Computed values

r2SCAN run on CrWO4 in P-42_1m finished: max. atomic spin moment ms = 2.142 Bohr magnetons
PBEsol run on Ta3PtSi4 in Pm, +2% biaxial strain in the (001) plane finished: near-Fermi-level density of states (DOS, window half-width ≈ 0.2 eV) = 0.523 states/eV per atom, ΔE vs. the undeformed cell = 6.909 meV/atom, average in-plane normal stress (+ tensile, − compressive) = 3.574 GPa
PBE run on CdZn11 in Pmm2, +0.5% biaxial strain in the (100) plane finished: longest Cd bond length in the first coordination shell = 2.995 Å
LAK run on ordered Sn0.6Si0.4 in Cm, biaxial ε∥ = -2%, (001) plane finished: theoretical lowest direct bandgap = 0.928 eV
WC run on NiSnBr4, two-dimensional (2D) nanosheet, in the CoNiBr4 lattice finished: net magnetization = 0.3 μB/atom
PET-OMat-S (machine-learned potential) run on CuPt-ordered InSb0.5As0.5 in R3m, biaxial ε∥ = -2.4%, (0001) plane finished: ΔE vs. the undeformed cell = 10.45 meV/atom, average in-plane normal stress (+ tensile, − compressive) = -2.162 GPa
PBEsol run on ordered Hf0.5Zr0.5GeO4 in I-4, -4.5% axial strain in the [001] direction finished: strain averaged over the two transverse directions = 1.157 %
PBE run on FeLa3O6 in P3m1 finished: density ρ = 6.253 g/cm^3, nearest-neighbor distance averaged over all atoms = 2.289 Å, cell parameter a = 3.866 Å, lattice parameter c = 11.67 Å, mean distance d_avg of the 4 nearest atoms from the Fe site = 2.154 Å